Computed values

Within HSE06+D3, Zr2SnC MAX phase (P63/mmc) is found to have an a-axis lattice constant of 3.297 Å and a length of lattice vector c of 14.530 Å. In experiments on it, a = 3.358, c = 14.57 Å (211 MAX phase).